Formula	Symmetry	Functional	Remark	Result
film of TaB2 (10-11) (P6/mmm) on Bi4Si3O12 (110) (I-43d)	-	r2SCAN+rVV10 with HSE06 band edges	this method failed a lab check: a barrier's change between two metals on one substrate	Schottky barrier Φ_n 1.93 eV; Schottky barrier Φ_p 2.91 eV
SrTl (110) (Pm-3m)/AuSn (10-11) (P63/mmc)	-	r2SCAN+rVV10	-	work of separation W_sep 1.66 J/m²; smallest cross-interface atomic separation 2.71 Å; contact potential -1.47 eV
bilayer with WSTe on top of WS2	-	r2SCAN+rVV10	-	interlayer binding energy per unit area 18.5 meV/Å²; vdW gap width 3.68 Å; interfacial dipole shift -0.109 eV
ordered Ni3Ge0.5Si0.5	P4/mmm	DFT-r2SCAN	-	volume per atom 11 Å³/atom
Ta4N5 (100) (I4/m)/NbB2 (0001) (P6/mmm)	-	r2SCAN+rVV10	-	work of separation W_sep 3.75 J/m²; smallest cross-interface atomic separation 2.08 Å; contact potential -1.09 eV
Pd3Sn (110) (Pm-3m)/P (010) (Cmce)	-	r2SCAN+rVV10	this method failed a lab check: work of separation	work of separation W_sep 2.08 J/m²
InBi (001) (P4/nmm)/YNi2 (100) (Fd-3m), fit 3	-	r2SCAN+rVV10	-	work of separation W_sep 2.06 J/m²; smallest cross-interface atomic separation 2.60 Å; contact potential 1.85 eV
Fm-3m Cu(111) on P63/mmc Os(0001)	-	r2SCAN+rVV10	-	work of separation W_sep 4.21 J/m²; smallest cross-interface atomic separation 2.50 Å; contact potential -0.348 eV